When Pt2Au intermetallic (P-3m1, No. 164) is calculated with DFT-r2SCAN, the enthalpy of formation is 0.04 eV atom⁻¹.
When Pt4Cu5Al intermetallic (P-1, No. 2) is calculated with BEEF-vdW (remark: doubtful: it includes the strain energy of another functional's geometry), the enthalpy of formation is -0.32 eV atom⁻¹.
We ran DFT-HSE06 on Y6GaAs2 (P-62m) (remark: doubtful: it includes the strain energy of another functional's geometry) and found that its enthalpy of formation is -0.87 eV atom⁻¹.
We ran SevenNet-l3i5 (machine-learned potential) on MoNbS3Se (Cm, No. 8) (remark: doubtful: it includes the strain energy of another functional's geometry) and found that its enthalpy of formation is -0.89 eV atom⁻¹.
We ran MACE-MPA-0 (machine-learned potential) on Sc3Ru2Au intermetallic (P4/mmm, No. 123) and found that its enthalpy of formation is -0.70 eV atom⁻¹.
When Ta3NbPt8 intermetallic (Immm, No. 71) is calculated with PET-OMat-S (machine-learned potential), the enthalpy of formation is -0.73 eV atom⁻¹.
When V2MnSn3Si3 (vanadium manganese tin silicide) (C2, No. 5) is calculated with DFT-PBEsol, the enthalpy of formation is -0.02 eV atom⁻¹.
When RbK4CuSb2 (rubidium potassium copper antimonide) (R-3m, No. 166) is calculated with SCAN+rVV10 (remark: doubtful: it includes the strain energy of another functional's geometry), the enthalpy of formation is -0.44 eV atom⁻¹.
When pseudowollastonite-type SrSiO3 is calculated with DFT-HSE06, the enthalpy of formation is -3.13 eV atom⁻¹. In experiments on SrSiO3 (C2/c), the formation enthalpy is -1633.9 kJ/mol (298 K).
When a sheet of Re2SSe3 (P-1, No. 2) (1-layer slab) is calculated with optB88-vdW (remark: doubtful: it includes the strain energy of another functional's geometry), the enthalpy of formation is -0.37 eV atom⁻¹.
When Ga2CdSiAs4 (I-42m, No. 121) is calculated with vdW-DF3-opt2, the enthalpy of formation is -0.19 eV atom⁻¹.
When La4NiPdN4 (lanthanum nickel palladium nitride) (Cmmm, No. 65) is calculated with DFT-r2SCAN, the enthalpy of formation is -1.35 eV atom⁻¹.
We ran r2SCAN-L on ZnCdGeO4 (Cm, No. 8) (remark: doubtful: it includes the strain energy of another functional's geometry) and found that its enthalpy of formation is -1.50 eV atom⁻¹.
We ran DFT-r2SCAN on Mg2Sn5 intermetallic (P4/mbm, No. 127) and found that its enthalpy of formation is 0.01 eV atom⁻¹.
When BeSiP2 (Pmn21) is calculated with SevenNet-0 (machine-learned potential), the enthalpy of formation is -0.33 eV atom⁻¹.
We ran SevenNet-0 (machine-learned potential) on Li2CaI4 (lithium calcium iodide) (C2/m, No. 12) and found that its enthalpy of formation is -1.51 eV atom⁻¹.
When RaAs2O6 (P-31m, No. 162) is calculated with BEEF-vdW (remark: doubtful: it includes the strain energy of another functional's geometry), the enthalpy of formation is -1.70 eV atom⁻¹.
When Zn6InGa8 intermetallic (R-3, No. 148) is calculated with DFT-PBEsol, the enthalpy of formation is 0.06 eV atom⁻¹.
When ThPbI6 (thorium lead iodide) (P-31c, No. 163) is calculated with DFT-PBEsol, the enthalpy of formation is -1.18 eV atom⁻¹.
When Ba2ZrTaO6 (barium zirconium tantalum oxide) (Fm-3m, No. 225) is calculated with r2SCAN+D3(BJ)-ATM, the enthalpy of formation is -3.42 eV atom⁻¹.
When BaCaIr2O8 (C2) is calculated with DFT-PBEsol, the enthalpy of formation is -1.49 eV atom⁻¹.
When SrRb2Se2O8 (R-3m, No. 166) is calculated with MACE-MPA-0 (machine-learned potential), the enthalpy of formation is -1.68 eV atom⁻¹.
When K2Fr4I3Cl3 (P-3m1, No. 164) is calculated with DFT-PBEsol, the enthalpy of formation is -1.75 eV atom⁻¹.
We ran SevenNet-l3i5 (machine-learned potential) on Ta5Ru6Ni intermetallic (Immm, No. 71) (remark: doubtful: it relaxed to a cell whose proportions differ from the given one's by over 8%) and found that its enthalpy of formation is -0.34 eV atom⁻¹.